A (0001) thin film of La (with a thickness of about 9 Å) was studied in rSCAN (remark: doubtful: the average over energy may be far from the value at the Fermi level itself, and can even change the other way), where its average DOS within approximately ±0.2 eV of the Fermi level equals 2.193 states/eV per atom.
Within PW91, HfTiGe2Si2(100) (C2) (film 8.8 angstroms in thickness) is found to have an average DOS within approximately ±0.2 eV of the Fermi level of 0.504 states/eV per atom.
Within PBEsol, WMo2 (Fmmm) is found to have an average DOS within approximately ±0.2 eV of the Fermi level of 0.570 states/eV per atom and a Fermi velocity averaged over the Fermi surface of 7.346 10⁵ m/s.
Within PBE, the (11-20) surface of HfZr (P-6m2) (7.9 Å film) (remark: doubtful) is found to have an average DOS within approximately ±0.2 eV of the Fermi level of 0.907 states/eV per atom.
rock-salt TiN(110) (Fm-3m) (film 10.4 angstroms in thickness) was studied in LDA, where its average DOS within approximately ±0.2 eV of the Fermi level equals 0.456 states/eV per atom.
Within PBE, TiNbC2(110) (P4/mmm) (film 11.0 angstroms in thickness) is found to have an average DOS within approximately ±0.2 eV of the Fermi level of 0.345 states/eV per atom.
Within PBEsol, Co2B(101) (I4/mcm) (film 8.0 angstroms in thickness) is found to have an average DOS within approximately ±0.2 eV of the Fermi level of 1.204 states/eV per atom, a spin polarisation of the electronic states near the Fermi level of -57.32 % and a largest on-site spin moment of 1.210 μB.
Within AM05, Zr2AlN(10-10) (P63/mmc) (film 5.6 angstroms in thickness) is found to have an average DOS within approximately ±0.2 eV of the Fermi level of 0.733 states/eV per atom.
A (10-11) thin film of In (thickness ≈ 12 Å, Sb substituted for the outermost In) was studied in PBE, where its average DOS within approximately ±0.2 eV of the Fermi level equals 0.481 states/eV per atom.
Within PBEsol, L12 TiPt3(111) (Pm-3m) (film 6.8 angstroms in thickness) is found to have an average DOS within approximately ±0.2 eV of the Fermi level of 0.663 states/eV per atom.
A (001) thin film of Co3Pd2 (~8 Å thick ({210} of the parent cubic lattice), outermost Pd replaced by Ni) was studied in WC, where its average DOS within approximately ±0.2 eV of the Fermi level equals 1.336 states/eV per atom, its spin polarisation of the electronic states near the Fermi level equals -75.78 % and its largest on-site spin moment equals 1.868 μB.
Within PBEsol, monoclinic CoGe(100) (C2/m) (film 5.7 angstroms in thickness) is found to have an average DOS within approximately ±0.2 eV of the Fermi level of 0.779 states/eV per atom.
Within PBE, SrLa(11-20) (P-6m2) (film 7.7 angstroms in thickness) is found to have an average DOS within approximately ±0.2 eV of the Fermi level of 1.827 states/eV per atom.
Within r2SCAN, AgCu (P4/nmm) is found to have an average DOS within approximately ±0.2 eV of the Fermi level of 0.269 states/eV per atom and a Fermi velocity averaged over the Fermi surface of 11.22 10⁵ m/s.
A (111) thin film of MnPt3 (thickness ≈ 9 Å, Ta substituted for the outermost Mn) was studied in PBEsol (remark: doubtful), where its average DOS within approximately ±0.2 eV of the Fermi level equals 0.819 states/eV per atom.
A (100) thin film of WRuO4 (thickness ≈ 10 Å, indexed as {110} in the underlying tetragonal cell) was studied in r²SCAN+rVV10, where its average DOS within approximately ±0.2 eV of the Fermi level equals 0.589 states/eV per atom.
Within PBEsol, the (11-20) surface of SrInAl2Sb (P3m1) (6.8 Å film) (remark: doubtful) is found to have an average DOS within approximately ±0.2 eV of the Fermi level of 0.481 states/eV per atom.
Within LDA, Fe3CoPtNi(11-20) (P3m1) (film 4.0 angstroms in thickness) is found to have an average DOS within approximately ±0.2 eV of the Fermi level of 0.986 states/eV per atom and a largest on-site spin moment of 2.916 μB.
Cu (Fm-3m) was studied in revPBE, where its average DOS within approximately ±0.2 eV of the Fermi level equals 0.298 states/eV per atom and its Fermi velocity averaged over the Fermi surface equals 11.19 10⁵ m/s.
Within PBEsol, PdNiSi2(110) (P4mm) (film 6.8 angstroms in thickness) is found to have an average DOS within approximately ±0.2 eV of the Fermi level of 0.327 states/eV per atom.
A (10-10) thin film of Ti (thickness ≈ 10 Å, Ta substituted for the outermost Ti) was studied in PBE, where its average DOS within approximately ±0.2 eV of the Fermi level equals 1.559 states/eV per atom.
TiTaSi4(010) (Amm2) (film 3.5 angstroms in thickness) was studied in PW91, where its average DOS within approximately ±0.2 eV of the Fermi level equals 0.974 states/eV per atom.
Within PBEsol, BaCa (Pm-3m) is found to have an average DOS within approximately ±0.2 eV of the Fermi level of 1.681 states/eV per atom and a Fermi velocity averaged over the Fermi surface of 2.491 10⁵ m/s.
Within PBEsol, PtGa4 (Ccce) (remark: doubtful) is found to have an average DOS within approximately ±0.2 eV of the Fermi level of 0.347 states/eV per atom.
Within PBE, the (100) surface of CaNi2Si2 (I4/mmm) (8.0 Å film) is found to have an average DOS within approximately ±0.2 eV of the Fermi level of 0.587 states/eV per atom.
Within PBE, MoGeSi(110) (I4mm) (film 6.9 angstroms in thickness) is found to have an average DOS within approximately ±0.2 eV of the Fermi level of 0.693 states/eV per atom.
Within PW91, AuFeTe2(10-10) (P-3m1) (film 3.6 angstroms in thickness) (remark: doubtful) is found to have an average DOS within approximately ±0.2 eV of the Fermi level of 1.543 states/eV per atom.
MgSnAs2 (R3m) was studied in BLYP (remark: doubtful), where its average DOS within approximately ±0.2 eV of the Fermi level equals 0.077 states/eV per atom.
Within PBE, NbW2(100) (I4/mmm) (film 4.8 angstroms in thickness) is found to have an average DOS within approximately ±0.2 eV of the Fermi level of 1.591 states/eV per atom.
Within r2SCAN, ThGe2(001) (Cmcm) (film 6.0 angstroms in thickness) (remark: doubtful) is found to have an average DOS within approximately ±0.2 eV of the Fermi level of 0.456 states/eV per atom.
Within LDA, body-centered cubic Mo(001) (film 11.0 angstroms in thickness) is found to have an average DOS within approximately ±0.2 eV of the Fermi level of 0.973 states/eV per atom.
Mn3Sn(0001) (P63/mmc) (film 4.2 angstroms in thickness) was studied in vdW-DF-C09, where its average DOS within approximately ±0.2 eV of the Fermi level equals 1.398 states/eV per atom, its spin polarisation of the electronic states near the Fermi level equals 0.99 % and its largest on-site spin moment equals 2.561 μB.